Computed values

1. amorphous SiO2 with 4.1 OH per nm², band of the rock of CH3 bonded to O (2 modes per cell) at the reacting site after the step O-H* + SiMe3(OMe) → O-SiMe2(OMe)* + CH4, 1.5 nm² cell: rev-vdW-DF2 (remark: not checked against measurements; one small patch, and a learned potential made the glass; the product may have lower forms) infrared intensity (per cell, field normal to the surface) 2.6 km/mol